First-principles data

When a neutral vacancy on the strontium sublattice (V_Sr) in Cs₂SrMgBi₂ (P4̄m2, tetragonal) (24-atom cell) is calculated with r2SCAN, the average outward relaxation of the first-neighbor shell around the defect is -0.246 angstrom and the largest displacement of a host atom is 0.263 angstrom.
We ran r2SCAN on CoPd₂PtNi₈B₄ (Cm, monoclinic) and found that its magnetic moment is 0.14 μB/atom.
When Hg substituting for Al (site 1 of 2) in D022 TiAl3 (I4/mmm) (1 in 27) is calculated with r2SCAN, the unit cell dimension a is 3.842 angstrom, the c lattice constant is 8.587 angstrom, the average bond length at the dopant site (12 nearest neighbors) is 2.867 angstrom and the change in average atomic volume is 1.255 %.
We ran r2SCAN on Ca2ScMoO6 (C2/m) and found that its heat of formation is -3.08 eV atom⁻¹.